[HSE] Si dangling-bond center (•Si≡N3) with its Si replaced by Al near the interface between SiO2 and the underlying Si3N4, 2.0 Å into the a-Si3N4 from interface 1 (remark: one site in one model; shallow levels aren't counted; includes a wider rearrangement of the stack): stable charge state at the VBM of amorphous Si3N4 = 2 e, thermodynamically stable charge state for E_F at the a-Si3N4 CBM = -3 e